{"compound": "iron nickel carbide Fe3Ni3C2", "space_group": "C2, no. 5", "system": "-1.5% uniaxial strain parallel to [001]", "method": "GGA-PBEsol", "V/N [A^3/atom]": 9.6}
{"compound": "Al8P2As3Sb3", "space_group": "P3m1, no. 156", "system": "+1.2% uniaxial strain parallel to [0001]", "method": "HSE06@PBE", "calculated band gap [eV]": 0.88}
{"compound": "Y2HfSiO7", "space_group": "Cm, no. 8", "system": "+1% [001] uniaxial strain, lateral dimensions fixed", "method": "LDA", "remark": "doubtful", "hole eff. mass (directional harmonic avg.) [mₑ]": 1.605}
{"compound": "In4TeSe2S", "space_group": "P3m1, no. 156", "method": "PBEsol+D3(BJ)", "remark": "doubtful: it includes the strain energy of another functional's geometry", "E_form [eV per atom]": -0.38}